wurtzite GaN (P63mc), Mg on Ga's site next to Mn on Ga's site, charge +1, spin 1, about Cs symmetry, nucleus: Ga with 4 N at 1.89 to 2.06 Å, 3.24 Å from the atom with the most spin, mean of 2 alike
functional: DFT-HSE06
remark: the isotropic part lacks core polarization
gallium-69 contact hyperfine constant: 25.0 MHz
Ga-69 dipolar hyperfine constant A_dip (A∥ = A_iso + 2A_dip): 1.63 MHz

cubic GaAs, O_As–N_As center, charge 0, spin 1/2, about Cs symmetry, nucleus: Ga with 4 As at 2.45 to 2.46 Å, 4.06 Å from the atom with the most spin, mean of 2 alike
functional: r2SCAN on HSE06 geometries
remark: this charge is never the stable one; the isotropic part lacks core polarization; in a test radical the isotropic part was over 25% off the all-electron value
gallium-69 contact hyperfine constant: 85.3 MHz
Ga-69 dipolar hyperfine constant A_dip (A∥ = A_iso + 2A_dip): 5.58 MHz

beta-Ga2O3 (No. 12), O_i–Zr_Ga center, charge 0, spin 1/2, on the Ga site with 6 O at a mean 2.00 Å, about C1 symmetry, nucleus: Ga with 6 O at 1.86 to 2.18 Å, 3.35 Å from the atom with the most spin
functional: r2SCAN on HSE06 geometries
remark: this charge is never the stable one; the isotropic part lacks core polarization; in a test radical the isotropic part was over 25% off the all-electron value
gallium-69 contact hyperfine constant: -33.4 MHz
Ga-69 dipolar hyperfine constant A_dip (A∥ = A_iso + 2A_dip): 0.87 MHz

zinc-blende GaP, Va_P–Zn_Ga center, charge +1, spin 1/2, about C3v symmetry, nucleus: Ga with 3 P at 2.32 Å, with the most spin, mean of 3 alike
functional: DFT-HSE06
remark: this charge is never the stable one; the isotropic part lacks core polarization
gallium-69 contact hyperfine constant: 125 MHz
Ga-69 dipolar hyperfine constant A_dip (A∥ = A_iso + 2A_dip): 36.1 MHz

monoclinic InGaZnO4 (No. 10), Mg_Zn–Li_Zn center, Ga and Zn ordered in rows, charge 0, spin 1/2, about C1 symmetry, nucleus: Ga with 5 O at 1.87 to 2.11 Å, 1.91 Å from the atom with the most spin
functional: DD-PBE0 on HSE06 geometries
remark: the isotropic part lacks core polarization
gallium-69 contact hyperfine constant: -81.3 MHz
Ga-69 dipolar hyperfine constant A_dip (A∥ = A_iso + 2A_dip): -1.09 MHz

α-Al2O3 (R-3c), C on O's site next to Ga on Al's site, charge 0, spin 1, about C1 symmetry, nucleus: Ga with 1 C at 1.90 Å and 5 O at 1.90 to 2.11 Å, part of the defect, 1.9 Å from the atom with the most spin
functional: DFT-HSE06
remark: the isotropic part lacks core polarization
gallium-69 contact hyperfine constant: -42.2 MHz
Ga-69 dipolar hyperfine constant A_dip (A∥ = A_iso + 2A_dip): 6.43 MHz

alpha-quartz SiO2 (P3221), Ga on Si's site next to Mg on Si's site, charge 0, spin 1/2, about C1 symmetry, nucleus: Ga with 4 O at 1.74 to 2.21 Å, part of the defect, 3.55 Å from the atom with the most spin
functional: r2SCAN on HSE06 geometries
remark: the isotropic part lacks core polarization; in a test radical the isotropic part was over 25% off the all-electron value
gallium-69 contact hyperfine constant: -0.69 MHz
Ga-69 dipolar hyperfine constant A_dip (A∥ = A_iso + 2A_dip): 0.33 MHz